Calculated properties

* CH3OH adsorbed on Ru(10-15) precovered with 1.8 acac per nm², 1.69 nm² cell, acac: acetylacetonate: rev-vdW-DF2 (remark: this method missed its lab check on clean surfaces) adsorption energy (negative if bound) -1.48 eV